PBEsol gives trigonal V$_2$C (P-3m1) a heat of formation of -0.54 eV per atom. When V2C (phase not stated) is measured, the formation enthalpy is -147.5 kJ/mol, or -0.5096 eV/atom (298 K).
optB88-vdW predicts that Ti2TaRu3 (Cmmm) (remark: doubtful: it includes the strain energy of another functional's geometry) has a heat of formation of -0.62 eV per atom.
PBE+D3(BJ) gives a sheet of VNbSe4 (P2/m) (1 layer) a heat of formation of -0.63 eV per atom.
WC predicts that trigonal Sn$_2$GeSeTe$_2$ (P3m1) (remark: doubtful: it includes the strain energy of another functional's geometry) has a heat of formation of -0.29 eV per atom.